Within r2SCAN, lithium magnesium tantalum oxide (Li3MgTaO5) in Cm is found to have an E_form of -2.75 eV/atom.